{"formula": "CaLaO6Ta2", "sg": "Fm-3m", "xc": "MACE-MPA-0 (machine-learned potential)", "energy of formation [eV per atom]": -2.91}
{"formula": "Cd3Mg3SSe5", "sg": "P3m1", "xc": "LAK", "remark": "doubtful: it includes the strain energy of another functional's geometry", "energy of formation [eV per atom]": -1.15}
{"formula": "wurtzite CdS", "experimental value": "Debye temperature = 215 K (from elastic constants, low-temperature limit, T = 0)", "xc": "GGA-PBEsol", "elastic Debye temperature [K]": 218.7}
{"formula": "CaO4Zn3", "sg": "R3m", "xc": "r²SCAN", "volume [Å³ per atom]": 13.1}
{"formula": "GdO3PdRb", "sg": "C2/m", "xc": "PBE+U", "lattice constant a [Å]": 13.22, "lattice constant b [Å]": 3.940, "lattice constant c [Å]": 7.859, "β of the conventional cell [°]": 104.2}
{"formula": "ordered Mg0.2Zn0.8O", "sg": "Cm", "xc": "rigid-ion Morse (force field)", "bulk modulus [GPa]": 145}
{"formula": "Sc3InAlN5", "sg": "R3m", "xc": "MACE-MPA-0 (machine-learned potential)", "lowest optical phonon at the zone centre (negative if imaginary) [cm⁻¹]": 92.13}
{"formula": "Cd4Se3Sn2Te3", "sg": "Cm", "case": "lattice parameters set to Sn2Ge4Se3Te3 values", "xc": "GGA-PBEsol", "mean distance to the nearest neighbour [Å]": 2.837, "mean distance from the Cd site to its first shell of neighbours [Å]": 2.912}
{"formula": "GdNaO2", "sg": "I41/amd", "case": "+3% biaxial (001) strain at constant perpendicular cell length", "xc": "PET-OMat-S (machine-learned potential)", "energy relative to the unstrained cell [meV/atom]": 20.08, "mean in-plane stress, positive in tension [GPa]": 6.789}
{"formula": "O4SiTi", "sg": "P-3m1", "xc": "GGA-PBEsol", "theoretical smallest direct gap [eV]": 3.283}
{"formula": "MgCd2Zn3O6", "sg": "R3", "xc": "SevenNet-l3i5 (machine-learned potential)", "energy of formation [eV per atom]": -1.47}
{"formula": "KNaCoF4", "sg": "Fmm2", "xc": "SevenNet-l3i5+D3(BJ) (machine-learned potential)", "highest zone-centre vibration of the computed cell [cm⁻¹]": 533.0}
{"formula": "GeSb2Se4", "case": "sheet", "xc": "PBE+D2", "remark": "doubtful", "electron affinity [eV]": 5.52}
{"formula": "BiSc", "sg": "Fm-3m", "case": "lattice parameters set to ScSb values", "xc": "GGA-PBE", "mean distance to the nearest neighbour [Å]": 2.945, "mean distance from the Bi site to its 6 nearest neighbours [Å]": 2.945}
{"formula": "Si2CGe", "sg": "R3m", "case": "+3% uniaxial strain along [0001]", "xc": "GFN1-xTB (tight binding)", "density of states at the Fermi level [states/eV per atom]": 0.156, "mean Fermi velocity [10⁵ m/s]": 4.142, "energy relative to the unstrained cell [meV/atom]": 9.925, "uniaxial stress, positive in tension [GPa]": 6.289}
{"formula": "PbRuO4", "sg": "Cmmm", "case": "at 12 GPa", "xc": "GGA-PBE", "lattice constant a [Å]": 6.678, "lattice constant b [Å]": 6.648, "lattice constant c [Å]": 3.256, "density [g/cm³]": 8.551, "mean distance to the nearest neighbour [Å]": 1.991, "shortest distance from Pb to its first shell of neighbours [Å]": 2.153}
{"formula": "Mn3Pd", "sg": "Pm-3m", "xc": "GGA-PBEsol", "remark": "not the ground state", "bulk modulus [GPa]": 272}
{"formula": "ordered KBr0.5I0.5", "sg": "P4/mmm", "case": "shear strain of +4.5% between the [100] and [001] directions", "xc": "GGA-PBE", "theoretical band gap [eV]": 3.13}
{"formula": "AlGa2N5Sc2", "sg": "R3m", "xc": "MACE-MPA-0 (machine-learned potential)", "volume [Å³ per atom]": 10.2}
{"formula": "fcc Al", "case": "(001)-plane biaxial strain: +2%", "xc": "PBEsol+D3(BJ)", "density of states within about 0.2 eV of the Fermi level [states/eV per atom]": 0.383, "mean Fermi velocity [10⁵ m/s]": 14.99, "mean in-plane stress, positive in tension [GPa]": 3.438}
{"formula": "FeMnPd6", "sg": "Fm-3m", "case": "(001)-plane biaxial strain: -1.5%", "xc": "GGA-PBEsol", "volume [Å³ per atom]": 14.0}
{"formula": "IIn2Sb", "sg": "P63mc", "xc": "PET-OMat-S+D3(BJ) (machine-learned potential)", "elastic constant C44 [GPa]": 3.95, "Poisson's ratio (Hill average)": 0.307}
{"formula": "ordered SnSe0.5S0.5", "sg": "P4/mmm", "xc": "GGA-PBE", "energy of formation [eV per atom]": -0.41}
{"formula": "HfO6Pb2Ti", "sg": "Amm2", "xc": "GGA-PBEsol", "lowest optical phonon at the zone centre (negative if imaginary) [cm⁻¹]": 19.23}
{"formula": "BiBrO4SbY", "sg": "I4/mmm", "case": "+1.5% biaxial (001) strain at constant perpendicular cell length", "xc": "GGA-PBEsol", "lowest optical phonon at the zone centre (negative if imaginary) [cm⁻¹]": 58.00}
{"formula": "BaO6PbTi2", "sg": "P4/mmm", "xc": "LAK", "theoretical smallest direct gap [eV]": 2.466}
{"formula": "Cr2KNaSe4", "sg": "C2/m", "case": "↑↓↑↓ spin stacking of (100) planes", "xc": "vdW-DF-cx", "largest spin moment on one atom [μB]": 3.226, "energy relative to the ferromagnetic start [meV per Cr atom]": 0.04}
{"formula": "Mg2Sb4SiSn", "sg": "I-4", "xc": "PBE0", "theoretical band gap [eV]": 1.92}
{"formula": "BaF4Zn", "sg": "Cmc21", "xc": "r²SCAN+rVV10", "mean electron mass [electron masses]": 0.52}
{"formula": "Ag2BrPPb", "sg": "Cmmm", "xc": "r²SCAN", "density [g/cm³]": 7.000, "mean distance to the nearest neighbour [Å]": 2.586, "lattice constant a [Å]": 5.692, "lattice constant b [Å]": 7.534, "lattice constant c [Å]": 5.906, "mean distance from the Ag site to its 8 nearest neighbours [Å]": 2.999}
{"formula": "GaLa2O6Sc", "sg": "Fm-3m", "xc": "B3LYP", "theoretical smallest direct gap [eV]": 5.008}
{"formula": "CaSe2SnTe", "case": "sheet", "xc": "WC", "density of states within about 0.2 eV of the Fermi level [states/eV per atom]": 0.829}